DFT results

At the RPBE-D3//r2SCAN+rVV10 level, trifluoroacetylacetone (enol) adsorbed on amorphous HfO2 with 6.7 OH per nm² (coverage 0.84 per nm², reacted: split into C5H4O2F3 (on Hf) and H (on O), 1 O-H bond opened) (remark: not checked against measurements; one small patch, and a learned potential made the glass; other products may be lower) shows a reactive adsorption energy from the gas (negative if exothermic) of -1.43 eV. At the HSE06-D3//r2SCAN+rVV10 level, Ti(NMe2)4 adsorbed on bare anatase TiO2(101) (coverage 0.52 per nm², reacted: split into TiC6H18N3 (on O and Ti) and C2H6N (on Ti), 1 Ti-N bond opened) (remark: not checked against measurements; other products may be lower) shows a reactive adsorption energy from the gas (negative if exothermic) of -2.61 eV. At the r2SCAN+rVV10 level, CF3COOH adsorbate on a dried a-SiO2 slab with strained, exposed Si and 1.4 free OH groups/nm² (coverage 0.69 per nm², reacted: split into C2O2F3 (on Si) and H (on O), 1 O-H bond opened) (remark: this method missed its lab check; one small patch, and a learned potential made the glass; the surface is metastable, as it has a lower form; other products may be lower) shows a reactive adsorption energy from the gas (negative if exothermic) of -2.33 eV. According to rev-vdW-DF2, SiH(NMe2)3 adsorbed on bare NiSi(010), in the setting Pnma, whose b is the shortest axis (coverage 0.89 per nm², reacted: split into SiC6H18N3 (on Si) and H (on Ni), 1 Si-H bond opened) (remark: not checked against measurements; the thin slab distorts; the surface is metastable, as it has a lower form; other products may be lower) has a reactive adsorption energy from the gas (negative if exothermic) of -1.81 eV. According to rev-vdW-DF2//r2SCAN+rVV10, CH2 adsorbed on Si(100)-(2×1), with one H on each dimer atom (coverage 0.85 per nm², reacted: CH3 (with H from the surface, on Si)) (remark: not checked against measurements; other products may be lower) has a reactive adsorption energy from the gas (negative if exothermic) of -4.94 eV. According to HSE06-D3//r2SCAN+rVV10, NF3 on clean monoclinic ZrO2(-111) (coverage 0.75 per nm², reacted: split into NO (with O from the surface, unbound) and 3 × F (on Zr), 3 F-N bonds opened) (remark: not checked against measurements; other products may be lower) has a reactive adsorption energy from the gas (negative if exothermic) of -5.62 eV. According to r2SCAN+rVV10, CF2 adsorbate on a bare α-Al2O3(0001) slab (coverage 0.73 per nm², reacted: split into CF (on Al and O) and F (on Al), 1 C-F bond opened) (remark: not checked against measurements; other products may be lower) has a reactive adsorption energy from the gas (negative if exothermic) of -2.63 eV. At the rev-vdW-DF2//r2SCAN+rVV10 level, atomic N adsorbed on Ge(100)-(2×1), with one H on each dimer atom (coverage 0.78 per nm², reacted: NH (with H from the surface, on Ge)) (remark: not checked against measurements; other products may be lower) shows a reactive adsorption energy from the gas (negative if exothermic) of -4.16 eV. According to vdW-DF2, PH3 on bare TiN(111) (Ti termination) (coverage 1.08 per nm², reacted: split into PH (on Ti) and 2 × H (on Ti), 2 P-H bonds opened) (remark: the same calculation in r2SCAN+rVV10 missed its lab check; other products may be lower) has a reactive adsorption energy from the gas (negative if exothermic) of -4.67 eV. At the rev-vdW-DF2//r2SCAN+rVV10 level, HfI4 adsorbed on an amorphous Si3N4 surface carrying 4.3 NH2 and 4.3 NH groups per nm² (coverage 0.86 per nm², reacted: split into HfI3 (on N) and I (on Si), 1 Hf-I bond opened) (remark: not checked against measurements; one small patch, and a learned potential made the glass; the surface is metastable, as it has a lower form; other products may be lower) shows a reactive adsorption energy from the gas (negative if exothermic) of -1.94 eV. According to rev-vdW-DF2, AlH3(NEtMe2) adsorbed on bare Cu(111) (coverage 1.14 per nm², reacted: split into AlC4H13N (on Cu) and H (on Cu), 1 Al-H bond opened) (remark: the same calculation in r2SCAN+rVV10 missed its lab check; other products may be lower) has a reactive adsorption energy from the gas (negative if exothermic) of -1.68 eV. According to RPBE-D3//r2SCAN+rVV10, trifluoroacetylacetone (enol) adsorbed on Si0.5Ge0.5(100)-(2×1), with one H on each dimer atom (coverage 0.82 per nm², reacted: C5H6O2F3 (with H from the surface, on Si)) (remark: not checked against measurements; one random arrangement of the alloy; other products may be lower) has a reactive adsorption energy from the gas (negative if exothermic) of -0.94 eV. At the rev-vdW-DF2 level, benzotriazole adsorbed on bare RuO2(110) (coverage 0.85 per nm², reacted: split into C6H4N3 (on Ru) and H (on O), 1 N-H bond opened) (remark: the same calculation in r2SCAN+rVV10 missed its lab check; other products may be lower) shows a reactive adsorption energy from the gas (negative if exothermic) of -2.65 eV. At the ωB97M-V//r2SCAN+rVV10 level, AlCl3 on AlN(0001) where there are three F to every four outermost Al atoms (coverage 1.00 per nm², reacted: split into AlCl2 (on Al and F) and Cl (on Al), 1 Al-Cl bond opened) (remark: not checked against measurements; the slab has an unscreened polarization field; counts from the monomer, though the vapour can be largely dimers; other products may be lower) shows a reactive adsorption energy from the gas (negative if exothermic) of -3.82 eV.